[DFT (r2SCAN)] tetragonal NbRhCoAl (space group P4mm): E_f = -0.5 eV/atom
[SCAN] rhombohedral K₄BeSb₂ (space group R-3m) (remark: doubtful: it includes the strain energy of another functional's geometry): E_f = -0.4 eV/atom
[r2SCAN+SOC] tetragonal CdPbSe₂ (space group P-4m2) (remark: doubtful: it includes the strain energy of another functional's geometry): E_f = -0.5 eV/atom
[PET-OMat-S (machine-learned potential)] trigonal VMoC (space group P3m1): E_f = -0.4 eV/atom
[DFT-PBEsol] hexagonal RuVN₂ (space group P-6m2): E_f = -0.3 eV/atom
[DFT (r2SCAN)] TiTaW2 (space group P4mm): E_f = 0.0 eV/atom
[PET-OMat-S (machine-learned potential)] tetragonal Mo₃Ru₂Al (space group P4/mmm): E_f = 0.0 eV/atom
[DFT-PBEsol] tetragonal ordered Ge₀.₅Si₀.₅O₂ (space group I-4): E_f = -2.3 eV/atom